Compound	System	Functional	Remark	Quadrupole coupling eQVzz/h of ⁹¹Zr [MHz]
m-ZrO2	V_O-C_O associate, charge -1, spin 1/2, on the O site with 4 Zr at a mean 2.21 Å and the O site with 3 Zr at a mean 2.09 Å, about C1 symmetry, nucleus: Zr with 5 O at 2.11 to 2.20 Å and 1 C at 2.12 Å, 4.15 Å from the atom with the most spin	DD-PBE0 on HSE06 geometries	not checked against measurements; the sign means little, as η is near 1	59.6